- NiAl (nickel monoaluminide) (space group Pm3̄m, #221), titanium impurity atoms dissolved, rich limits from the elemental reference phases or the onset of spontaneous vacancy formation, neglecting secondary compound phases: RPBE on r²SCAN geometries (remark: the same calculation in r2SCAN missed its lab check; this route is in doubt) activation energy for Ni-vacancy-mediated diffusion at equilibrium under Ni-rich conditions, referenced to the most stable site 6.01 eV, equilibrium activation energy for diffusion by the Al vacancy mechanism, relative to its most stable site (Ni-rich limit) 2.43 eV, equilibrium activation energy for diffusion by the Ni vacancy mechanism, relative to its most stable site (Al-rich limit) 2.89 eV, activation energy for Al-vacancy-mediated diffusion at equilibrium under Al-rich conditions, referenced to the most stable site 3.47 eV
- NiSi (nickel monosilicide) (space group Pnma, #62), cobalt impurity atoms dissolved, rich limits from the elemental reference phases or the onset of spontaneous vacancy formation, neglecting secondary compound phases: optB86b-vdW on r²SCAN geometries (remark: the same calculation in r2SCAN missed its lab check) activation energy for Ni-vacancy-mediated diffusion at equilibrium under Ni-rich conditions, referenced to the most stable site 4.44 eV, equilibrium activation energy for diffusion by the Ni vacancy mechanism, relative to its most stable site (Si-rich limit) 3.46 eV